Simulation summary

Task: estimate the r²SCAN result for the (11-21) facet of C14 VBe2.
Answer: surface energy 3.10 J/m²

Q: What does r2SCAN+rVV10 give for the (101) facet of chalcopyrite BeGeAs2?
A: The surface energy is 1.12 J/m².

Task: estimate the r²SCAN result for the (111) facet of ZrCuSi2 in P4/nmm, tetragonal.
Answer: surface energy 1.53 J/m²

Task: estimate the r²SCAN result for the (0001) facet of Y5Si3 in P6_3/mcm, hexagonal.
Answer: surface energy 1.21 J/m²

Q: What does r²SCAN give for the (011) surface of ThSiO4 in P21/c?
A: The surface energy is 0.79 J/m².

Task: estimate the r²SCAN result for the (001) surface of Co6GaSn in P4/mmm.
Answer: surface energy 1.80 J/m²

Task: estimate the r2SCAN+rVV10 result for the (10-10) facet of Hf3Ta2Ge3 in P6_3/mcm, hexagonal.
Answer: surface energy 2.26 J/m²

Task: estimate the r²SCAN result for the (101) facet of MnNi2 in Immm, orthorhombic.
Answer: surface energy 1.95 J/m²